DFT results

At the hybrid DFT (HSE06) level, W2SSe3 (P3m1) (remark: doubtful: it includes the strain energy of another functional's geometry) shows a configurational energy relative to the ordered P-3m1 structure containing 20% unlike pairs of -0.748 meV/atom.